Computed values

compound, symmetry, case, method, remark, result
cubic Y2O3, Ia-3, "Ca on Y's site next to Ge on Y's site, charge +1, spin 1/2, on the Y site with 6 O at a mean 2.28 Å and the Y site with 6 O at a mean 2.28 Å, about C1 symmetry, nucleus: Y with 6 O at 2.24 to 2.36 Å, 4.95 Å from the atom with the most spin", r2SCAN on HSE06 geometries, -, net spin on the atom (in its Voronoi cell) 0.002 electrons
rutile titanium(IV) oxide, No. 136, "complex of a magnesium atom occupying a titanium lattice site and an oxygen monovacancy, charge -1, spin 1/2, about C1 symmetry, nucleus: Ti with 6 O at 1.97 to 2.05 Å, with the most spin", PBEsol on HSE06 geometries, not checked against measurements, quadrupole coupling eQVzz/h of ⁴⁷Ti 6.12 MHz
bare AlN(10-10) surface, -, "ordered monolayer of the sulfonic acid C18H38O3S (R-SO3H → RSO3* + H*, R = octadecyl, H* on a surface anion), molecular coverage 3.24 nm⁻², 1 per periodic cell", r2SCAN+rVV10 on rev-vdW-DF2 geometries, not checked against measurements, "reaction energy per molecule (from the uncoated surface and the gas, negative if favourable) -6.62 eV"
"hydroxylated monoclinic HfO2(-111), with 2.3 terminal OH, 2.3 bridging OH and 2.3 H2O per nm²", -, "C atom (in C6H18N3Sn; bonded to 3 H and N; one of 6 alike) of the adsorbed product of the step O-H* + Sn(NMe2)4 → O-Sn(NMe2)3* + HNMe2, coverage 0.76 per nm²", r2SCAN on r2SCAN+rVV10 geometries, the product may have lower forms, "Bader charge of C (ground state) 0.43 e; Bader charge of C (with the core hole, counting its charge) -0.76 e; adsorbate's gain of Bader electrons with the core hole (which overstates the charge transfer) 0.13; range of the initial-state C 1s shifts over the like atoms (highest less lowest) 0.29 eV"
unmodified nickel (111), -, "ordered monolayer of the thiol C12H23F3S (R-SH → RS* + ½ H2, R = 12,12,12-trifluorododecyl), molecular coverage 4.81 nm⁻², 1 per periodic cell", rev-vdW-DF2, -, number of gauche bonds in the tails 0 per cell; mean number of bonds to the surface 3 per molecule; mean bond length from the molecule's S to the surface's Ni 2.24 Å
Y-doped tetragonal (P42/nmc) Hf0.25Zr0.75O2 with Y on 12.5% of cation sites and compensating vacancies on 3.12% of O sites, -, "relaxed lattice parameters and positions (zero stress), one Zr21Hf7Y4O62 SQS, no configurational averaging", HSE06 on r2SCAN+rVV10 geometries, not checked against measurements; a more distorted form of the stress-free polar phase is lower, highest filled level relative to the polar Pca21 phase's (aligned at the anions) -0.06 eV; lowest empty level relative to the polar Pca21 phase's (aligned at the anions) 0.36 eV
monoclinic ZrO2, P21/c, "Ga on Zr's site next to Ga on Zr's site, charge -1, spin 1/2, about C1 symmetry", PBEsol on HSE06 geometries, this charge is never the stable one, net spin on all the Ga atoms -0.01 electrons; net spin on all the O atoms 1.02 electrons; net spin on all the Zr atoms -0.01 electrons
Si(111):H (1 H per topmost Si), -, "ordered monolayer of the alkene C13H24 (Si-H* + R-CH=CH2 → Si-CH2CH2R*, R = undec-10-enyl), molecular coverage 5.21 nm⁻², 2 per periodic cell", optB88-vdW on rev-vdW-DF2 geometries, not checked against measurements, "reaction energy per molecule (from the uncoated surface and the gas, negative if favourable) -1.85 eV"
zinc-blende GaP, F-43m, "N on P's site next to a vacancy of P, charge -1, C1 symmetry", HSE06 at r2SCAN's lattice, -, "mean distance from N to 4 Ga neighbours (for the defect's N, 64-site cell, one k-point) 2.048 Å"
Al1 C1 Ta2, No. 194, antimony interstitial, r²SCAN, not checked against measurements; it pushes an atom of Al off its site, solution energy (against bulk Sb) 3.36 eV
pristine MgO(100), -, "one impact of a neutral 35 eV Ar atom, 0° incidence, targeted 0.1 Å from the highest atom, which is O, passing 0.09 Å from O level with the top and 0.10 Å from Mg 2.1 Å under the top, 0 K slab, z positive into the surface from the host's highest atom", r2SCAN molecular dynamics, "the total energy wasn't well conserved; one trajectory, not a mean", kinetic energy of the slab (at 1 fs) 0.00 eV; kinetic energy of the slab (at 6 fs) 0.00 eV; kinetic energy of the slab (at 11 fs) 0.02 eV; kinetic energy of the slab (at 16.3 fs) 1.07 eV; kinetic energy of the slab (at 19.9 fs) 5.61 eV; kinetic energy of the slab (at 23.9 fs) 10.41 eV
"amorphous mixed oxide of indium, gallium and zinc in the atomic proportions 1:1:4", -, "Zn atom (bonded to 4 O; 2.51 Å from the defect) at an O vacancy holding one H (charge -1; as H on metal; the missing O was bonded to 1 In and 2 Zn; nearest metals Zn at 1.6 Å, Zn at 1.8 Å, In at 1.8 Å, In at 2.8 Å and Zn at 2.8 Å)", HSE06 on r2SCAN geometries, "such values missed their lab check; a learned potential made the glass; metals trap two of the electrons, and in HSE06 such forms are almost never as stable as charge +1", quadrupole coupling C_Q of ⁶⁷Zn -19.4 MHz